Calculations on the (111) facet of Nb6RhAu (space group Pm-3, no. 200) with r²SCAN yield a surface energy of 2.52 J/m^2. With r²SCAN, we obtain for the (1-11) facet of Cd8InAl7Sb8Te8 (space group P1, no. 1) a surface energy of 0.54 J/m^2. With r²SCAN, we obtain for the (22-1) surface of CuSi2Sb3 (space group Cc) a surface energy of 0.65 J/m^2. Calculations on the (0001) facet of ThTcBr (space group R-3m, no. 166) with r²SCAN+rVV10 yield a surface energy of 0.12 J/m^2. Calculations on the (001) facet of NaGe3SbTe5 (space group Cm, no. 8) with r²SCAN+rVV10 yield a surface energy of 0.33 J/m^2. With r²SCAN, we obtain for the (101) facet of LiNi4O5 (space group C2/m, no. 12) a surface energy of 0.97 J/m^2. Calculations on the (110) facet of Rh4Al13 (space group C2/m, no. 12) with r²SCAN yield a surface energy of 1.34 J/m^2. With r²SCAN, we obtain for the (121) facet of Na2BaSi4 (space group Ima2, no. 46) a surface energy of 0.42 J/m^2. With r²SCAN, we obtain for the (001) facet of Ba24Sn7RuO40 (space group C2, no. 5) a surface energy of 0.68 J/m^2. With r²SCAN, we obtain for the (01-1) facet of Ga31O45(BO3) (space group P1, no. 1) (remark: may be polar) a surface energy of 1.38 J/m^2. Calculations on the (311) facet of SrCaAl4 (space group F-43m, no. 216) with r²SCAN yield a surface energy of 0.88 J/m^2. With r²SCAN, we obtain for the (112) facet of ScMnPt2 (space group I4/mmm, no. 139) a surface energy of 1.43 J/m^2. Calculations on the (103) facet of ThAu2Al2 (space group P4/nmm, no. 129) with r²SCAN yield a surface energy of 1.43 J/m^2. Calculations on the (101) facet of Tb2CuAl (space group P4/mmm, no. 123) with r²SCAN yield a surface energy of 1.32 J/m^2. Calculations on the (31-1) surface of Be2Sn2AsP3 (space group C2) with r²SCAN+rVV10 yield a surface energy of 1.11 J/m^2. With r²SCAN, we obtain for the (110) facet of TaTc (space group Pm-3m, no. 221) a surface energy of 3.23 J/m^2. With r²SCAN, we obtain for the (11-20) facet of Ag3In2 (space group P-3m1, no. 164) a surface energy of 0.78 J/m^2. Calculations on the (114) facet of Ba3Pt4Sb4 (space group Immm, no. 71) with r²SCAN+rVV10 yield a surface energy of 0.80 J/m^2. Calculations on the (010) surface of CsSb (space group P212121) with r²SCAN+rVV10 yield a surface energy of 0.25 J/m^2. With r²SCAN, we obtain for the (211) facet of Hg8Bi (space group I4/mmm, no. 139) (remark: perhaps lowered by a distortion) a surface energy of 0.15 J/m^2. Calculations on the (210) facet of LaMgNi2 (space group Pnma, no. 62) (spin-paired calculation) with r²SCAN yield a surface energy of 1.07 J/m^2. With r²SCAN, we obtain for the (170) surface of Mn2Ga3 (space group Cmmm) a surface energy of 1.07 J/m^2. With r²SCAN, we obtain for the (01-12) surface of Li5MgPb3 (space group P3m1) a surface energy of 0.49 J/m^2. With r²SCAN+rVV10, we obtain for the (33-1) surface of Mg3SeS2 (space group Cc) a surface energy of 0.72 J/m^2. With r²SCAN, we obtain for the (0001) surface of Li3Rh2Bi2 (space group R-3m) a surface energy of 0.41 J/m^2. With r²SCAN, we obtain for the (001) surface of Ag2CdSiTe4 (space group I-42m) a surface energy of 0.22 J/m^2. With r²SCAN, we obtain for the (031) facet of Lu7Fe2Te2 (space group Imm2, no. 44) (spin-paired calculation) a surface energy of 0.91 J/m^2. Calculations on the (100) facet of beta-LiAsSe2 with r²SCAN (remark: may be polar) yield a surface energy of 0.19 J/m^2. Calculations on the (211) facet of Rb3Li(O2)4 (space group I4/mmm, no. 139) with r²SCAN yield a surface energy of 0.23 J/m^2. Calculations on the (011) facet of TmCuS2 (space group Pnma, no. 62) with r²SCAN (remark: perhaps lowered by a distortion) yield a surface energy of 0.60 J/m^2. Calculations on the (110) facet of LiSn3Te4 (space group Cmmm, no. 65) with r²SCAN+rVV10 yield a surface energy of 0.39 J/m^2. With r²SCAN, we obtain for the (311) facet of c-BAs (remark: may be polar) a surface energy of 1.94 J/m^2.